DFT results

Compound  System  Theory  Remark  Result
clean CoSi$_{2}$(111) surface with Si–Co–Si trilayer termination  Si atom (in C3H9Si; bonded to 3 C, and to Co of the surface) of reacted SiHMe3 (split into C3H9Si (on Co) and H (on Co and Si)), adsorbed at a surface density of 0.91 × 10¹⁴ per cm²  r2SCAN ΔSCF on r2SCAN+rVV10 geometries  its lab check passed, but had no case like this; other products may be lower  Si 2p3/2 binding energy (referenced to the Fermi level, calibrated to one measured line) 99.18 eV; ΔE$_{B}$(Si 2p3/2) relative to the substrate line -0.21 eV; Si 2p3/2 initial-state shift vs. the substrate line -0.99 eV; final-state contribution to the Si 2p3/2 core-level shift relative to the substrate peak 0.78 eV
bare NiSi(010), in the setting Pnma, whose b is the shortest axis  surface Si atom (bonded to 4 Ni and Si, and to N of the adsorbate; level with the adsorbate-free surface's top heavy atom) beside intact adsorbed N2H4, coverage 0.89 per nm²  r2SCAN ΔSCF on r2SCAN+rVV10 geometries  its lab check passed, but had no case like this; the thin slab distorts; the surface is metastable, as it has a lower form; at best metastable, as a reacted form is lower  Si 2p3/2 binding energy (referenced to the Fermi level, calibrated to one measured line) 99.80 eV; ΔE$_{B}$(Si 2p3/2) relative to the substrate line 0.24 eV; Si 2p3/2 initial-state shift vs. the substrate line 0.14 eV; final-state contribution to the Si 2p3/2 core-level shift relative to the substrate peak 0.10 eV
bare TiN(100)  Si atom (in H9NSi3; bonded to 3 H and N) of reacted trisilylamine (rearranged), coverage 0.86 per nm²  RPBE ΔSCF on r2SCAN+rVV10 geometries  its lab check passed, but had no case like this; other products may be lower  Si 2p3/2 binding energy (referenced to the Fermi level, calibrated to one measured line) 101.80 eV
dried amorphous SiO2, with strained, exposed Si and 1.4 free OH per nm²  surface Si atom (bonded to 4 O, and to N of the adsorbate; 1.5 Å below the adsorbate-free surface's top heavy atom) beside intact adsorbed SiMe3(NMe2), coverage 0.69 per nm²  HSE06 ΔSCF on r2SCAN+rVV10 geometries  its lab check passed, but had no case like this; one small patch, and a learned potential made the glass; the surface is metastable, as it has a lower form  Si 2p3/2 binding energy (referenced to the vacuum level of the adsorbate-free surface, calibrated to one measured line) 109.06 eV; ΔE$_{B}$(Si 2p3/2) relative to the substrate line 0.21 eV
Ru(0001) with one hcp-bound O atom per four top-layer Ru atoms (2×2 periodicity)  Si atom (in H4NSi3; bonded to 2 H and N, and to Ru of the surface) of reacted trisilylamine (split into H4NSi3 (on O and Ru) and 5 × H (on Ru)), adsorbed at a surface density of 0.99 × 10¹⁴ per cm²  RPBE ΔSCF on r2SCAN+rVV10 geometries  its lab check passed, but had no case like this; other products may be lower  Si 2p3/2 binding energy (referenced to the Fermi level, calibrated to one measured line) 99.68 eV
bare NiAl(110)  Si atom (in C2H6ClSi; bonded to 2 C and Cl, and to Ni of the surface) of reacted SiMe2Cl2 (split into C2H6ClSi (on Al and Ni) and Cl (on Al and Ni)), coverage 1.08 per nm²  RPBE ΔSCF on r2SCAN+rVV10 geometries  its lab check passed, but had no case like this; other products may be lower  Si 2p3/2 binding energy (referenced to the Fermi level, calibrated to one measured line) 100.31 eV
p(2×2) asymmetric-dimer reconstruction of clean Si(100)  surface Si atom (bonded to 3 Si, and to O of the adsorbate; 0.5 Å below the adsorbate-free surface's top heavy atom) beside intact adsorbed H2O, adsorbed at a surface density of 0.85 × 10¹⁴ per cm²  PBEsol ΔSCF on r2SCAN+rVV10 geometries  -  Si 2p3/2 binding energy (referenced to the vacuum level of the adsorbate-free surface, calibrated to one measured line) 105.24 eV; ΔE$_{B}$(Si 2p3/2) relative to the substrate line 0.90 eV
(-111)-oriented monoclinic HfO$_{2}$ after surface hydroxylation (2.3 × 10¹⁴ terminal and 2.3 × 10¹⁴ bridging OH groups/cm²)  Si atom (bonded to 3 H and N, and to 2 O of the surface) of intact adsorbed trisilylamine, adsorbed at a surface density of 0.76 × 10¹⁴ per cm²  HSE06 ΔSCF on r2SCAN+rVV10 geometries  its lab check passed, but had no case like this  Si 2p3/2 binding energy (referenced to the vacuum level of the adsorbate-free surface, calibrated to one measured line) 105.98 eV
bare TiSi$_{2}$ (001) substrate (C54 phase)  surface Si atom (bonded to 4 Ti and 3 Si, and to Si of the adsorbate; level with the adsorbate-free surface's top heavy atom) beside reacted SiH2(NHtBu)2 (split into C8H21N2Si (on Si and Ti) and H (on Si)), adsorbed at a surface density of 0.64 × 10¹⁴ per cm²  RPBE ΔSCF on r2SCAN+rVV10 geometries  its lab check passed, but had no case like this; the thin slab distorts; the surface is metastable, as it has a lower form; other products may be lower  Si 2p3/2 binding energy (referenced to the Fermi level, calibrated to one measured line) 99.30 eV; ΔE$_{B}$(Si 2p3/2) relative to the substrate line 0.22 eV
(10-10) surface of β-Si$_{3}$N$_{4}$ with NH$_{2}$ and NH coverages of 4.5 and 4.5 nm⁻²  surface Si atom (bonded to 4 N; 2.9 Å below the surface's top heavy atom; one of 6 alike)  HSE06 ΔSCF on r2SCAN+rVV10 geometries  its lab check passed, but had no case like this  Si 2p3/2 ionization potential (IP, relative to vacuum, aligned to one experimental line) 105.59 eV
non-crystalline Al$_{2}$O$_{3}$ carrying 7.2 fluorine atoms per nm² of surface  Si atom (bonded to H and 3 N) of intact adsorbed SiH(NMe2)3, adsorbed at a surface density of 0.90 × 10¹⁴ per cm²  PBEsol ΔSCF on r2SCAN+rVV10 geometries  its lab check passed, but had no case like this; one small patch, and a learned potential made the glass; the surface is metastable, as it has a lower form  Si 2p3/2 binding energy (referenced to the vacuum level of the adsorbate-free surface, calibrated to one measured line) 107.54 eV
Si$_{0.5}$Ge$_{0.5}$(100)(2×1) surface with one chlorine atom bonded to each end of every dimer  surface Si atom (bonded to Cl and 3 Ge; 2.0 Å below the surface's top heavy atom)  HSE06 ΔSCF on r2SCAN+rVV10 geometries  one random arrangement of the alloy  Si 2p3/2 ionization potential (IP, relative to vacuum, aligned to one experimental line) 106.24 eV; ΔE$_{B}$(Si 2p3/2) relative to the substrate line 0.80 eV
gaseous (dimethylamino)silane (SiH3(NMe2))  Si atom (bonded to 3 H and N), gas phase, single molecule  r2SCAN ΔSCF on r2SCAN+rVV10 geometries  -  Si 2p3/2 ionization potential (IP, relative to vacuum, aligned to one experimental line) 106.71 eV; Si 2p3/2 CLS relative to Si coordinated to 4 H in an isolated SiH$_{4}$ molecule -0.39 eV; Si 2p3/2 XPS shift due to initial-state effects, relative to Si with 4 bonded H neighbors in SiH$_{4}$ vapor -0.10 eV; screening term in ΔE$_{B}$(Si 2p3/2) relative to Si bound to 4 H in SiH$_{4}$(g) -0.29 eV
pristine Rh(111)  Si atom (in SiH; bonded to H, and to 3 Rh of the surface) of reacted SiH2I2 (split into SiH (on Rh), H (on Rh) and 2 × I (on Rh)), adsorbed at a surface density of 1.01 × 10¹⁴ per cm²  RPBE ΔSCF on r2SCAN+rVV10 geometries  its lab check passed, but had no case like this; other products may be lower  Si 2p3/2 binding energy (referenced to the Fermi level, calibrated to one measured line) 99.13 eV
Si-terminated (0001) surface of 4H-SiC with one hydrogen atom adsorbed on each terminal Si  Si atom (in C3H9Si; bonded to 3 C, and to Si of the surface) of the adsorbed product of the step Si-H* + SiMe3(NMe2) → Si-SiMe3* + HNMe2, adsorbed at a surface density of 1.02 × 10¹⁴ per cm²  r2SCAN ΔSCF on r2SCAN+rVV10 geometries  its lab check passed, but had no case like this; the product may have lower forms  Si 2p3/2 binding energy (referenced to the vacuum level of the adsorbate-free surface, calibrated to one measured line) 104.86 eV; ΔE$_{B}$(Si 2p3/2) relative to the substrate line -0.77 eV; Si 2p3/2 initial-state shift vs. the substrate line -1.18 eV; final-state contribution to the Si 2p3/2 core-level shift relative to the substrate peak 0.41 eV
O-covered Mo(110) (0.50 ML, threefold sites, 2×1)  Si atom (in Cl3Si; bonded to 3 Cl, and to O of the surface) of reacted SiCl4 (split into Cl3Si (on O) and Cl (on Mo)), adsorbed at a surface density of 0.89 × 10¹⁴ per cm²  r2SCAN ΔSCF on r2SCAN+rVV10 geometries  its lab check passed, but had no case like this; other products may be lower  Si 2p3/2 binding energy (referenced to the Fermi level, calibrated to one measured line) 103.42 eV